Calculated properties

According to r²SCAN molecular dynamics, the recoil ejection of SiO from the surface of Si0.5Ge0.5(100)-(2×1):H, one H per dimer atom, with an added O areal density of 6.5 nm⁻² (kick along the outward normal to the group SiO as a whole with ligands that it shared with its neighbours, which has 2 Si-Si, 1 Si-Ge and 1 O-Si bonds to the surface and whose Si lies 3.56 Å below the highest atom, 1.22 nm² cell at 0 K, one trajectory after a recoil of 11.18 eV) has a SiO restoring force (t = 88.03 fs) of 0.70 eV/Å, a SiO restoring force (t = 106.03 fs) of 0.74 eV/Å, a SiO restoring force (t = 125.53 fs) of 0.61 eV/Å, a SiO restoring force (t = 148.03 fs) of 0.11 eV/Å and a SiO restoring force (t = 172.03 fs) of 0.01 eV/Å.